Crystal & System & Method & Remark & Minimum E_seg with respect to an equivalent bulk NiSi site (negative if bound) [eV] \\
\hline
S substituting for Si at the (011) twin boundary in MnP-type NiSi & 1.51 solute atoms per nm² & DFT (PBEsol) & not checked against measurements & -0.19 \\